Calculated properties

1. intermetallic ErYFe4 [F-43m], point defect Zr_Er, substitution level 1/4: PBE density of states within about 0.4 eV of the Fermi level 1.429 states/eV per atom, spin polarisation near the Fermi level -43.62 %, net spin moment of the cell 33.69 μB, largest spin moment on one atom 2.446 μB
2. ordered TiGa0.5Al0.5 [Cmmm], neutral point defect V_Ga, 32 atoms per supercell: LDA density of states within about 0.4 eV of the Fermi level 0.824 states/eV per atom
3. ordered Zr0.5Ti0.5Si2 [Amm2], neutral point defect V_Si (site 2 of 4), 30 atoms per supercell: r2SCAN density of states within about 0.4 eV of the Fermi level 0.275 states/eV per atom
4. MoNbSe2Te2 [P-6m2], point defect Ta_Mo, substitution level 1/4: PBE (remark: doubtful) density of states within about 0.4 eV of the Fermi level 0.584 states/eV per atom
5. PtTiSe2Te2, point defect Cl_Te (next to 3 Ti) in a sheet, substitution level 1/8: PBE density of states within about 0.4 eV of the Fermi level 0.509 states/eV per atom
6. (11-20)-oriented intermetallic InBi surface [P63/mmc], 8.7 Å thick film: r2SCAN density of states within about 0.4 eV of the Fermi level 0.629 states/eV per atom
7. Al2Ga2N2AsP [P2], point defect Sb_P, substitution level 1/4: PBEsol (remark: doubtful) density of states within about 0.4 eV of the Fermi level 0.116 states/eV per atom
8. MoVS2Se2 [P-6m2], neutral Se vacancy, 24-atom cell: PBE+D3(BJ) density of states within about 0.4 eV of the Fermi level 0.398 states/eV per atom, spin polarisation near the Fermi level -26.83 %, net spin moment of the cell 2.869 μB, largest spin moment on one atom 0.658 μB
9. In2NSb [P-4m2]: optB88-vdW density of states within about 0.4 eV of the Fermi level 0.433 states/eV per atom
10. intermetallic Li5Bi [R32]: SCAN density of states within about 0.4 eV of the Fermi level 0.377 states/eV per atom
11. B5N3As2 [R3m]: PBEsol density of states within about 0.4 eV of the Fermi level 0.083 states/eV per atom
12. AlCuSiSe4 [C2]: PBE (remark: doubtful) density of states within about 0.4 eV of the Fermi level 0.289 states/eV per atom
13. Ni2Mn2Co2CuFe [P4mm]: PBEsol (remark: doubtful) density of states within about 0.4 eV of the Fermi level 0.848 states/eV per atom, spin polarisation near the Fermi level -2.72 %
14. MoNbSSe3 [P3m1], neutral point defect V_S, 24 atoms per supercell: TPSS (remark: doubtful) density of states within about 0.4 eV of the Fermi level 0.264 states/eV per atom
15. titanium iridium oxide TiIrO4 [Cmmm], point defect F_O (next to 1 Ir and 2 Ti), substitution level 1/16: PBE density of states within about 0.4 eV of the Fermi level 0.347 states/eV per atom
16. Ta2W2GeSi7 [Cm]: PBEsol density of states within about 0.4 eV of the Fermi level 0.237 states/eV per atom